DFT results

CrRuPt2Cd2 (space group R3m); PET-OMat-S (machine-learned potential); bulk modulus 50 GPa